Simulation summary

CNNb₂ (Cmmm), Cmmm order by WC → density of states within about 0.4 eV of the Fermi level 0.398 states/eV per atom
BaCaPd4As4 (I4/mmm) by PBEsol → formation energy -0.7 eV per atom
Al₁₀CoMo (R-3), +1.6% biaxial strain in the (0001) plane by EAM (force field) (remark: doubtful: it relaxed to a cell whose proportions differ from the given one's by over 8%) → energy relative to the unstrained cell 3.653 meV/atom, mean in-plane stress, positive in tension 2.124 GPa
In₂O₄Pb (Ama2), +2.25% shear strain between [001] and [010] by r2SCAN → energy relative to the unstrained cell 0.286 meV/atom, shear stress 0.252 GPa
TiSiO4 (Cmmm) by PBE → lattice constant a 6.296 Å, lattice constant b 6.360 Å, lattice constant c 2.805 Å, density 4.138 g/cm³, mean distance to the nearest neighbour 1.840 Å, shortest distance from Si to its first shell of neighbours 1.820 Å
Y2TaNbO8 (C2), -1.5% uniaxial strain along [001] by MACE-MPA-0 (machine-learned potential) (remark: without LO-TO splitting) → highest zone-center phonon frequency 780 cm⁻¹
Ir2Si (P63/mmc), at 20 GPa by WC → density of states within about 0.2 eV of the Fermi level 0.452 states/eV per atom
CoSe (P63/mmc), at 8 GPa by PET-OMat-S (machine-learned potential) (remark: without LO-TO splitting) → highest zone-center phonon frequency 266 cm⁻¹
CaO₆ZnZr₂ (P4/mmm) by PBEsol → volume 14 Å³ per atom
Al₃Cu₂O₈Sc (R-3m) by MACE-MPA-0 (machine-learned potential) → elastic constant C44 55.58 GPa, Poisson's ratio (Hill average) 0.314, longitudinal speed of sound in a polycrystal 7.622 km/s, transverse speed of sound in a polycrystal 3.972 km/s, elastic Debye temperature 608.4 K
matlockite-type ClFSr by GW (G0W0 from PBE) → computed band gap 8.7 eV
CrFeO3 (R32), +2.25% biaxial strain in the (11-20) plane, other dimensions held by PBE → mean distance to the nearest neighbour 1.978 Å, shortest distance from Cr to its first shell of neighbours 1.969 Å, longest distance from Cr to its first shell of neighbours 2.065 Å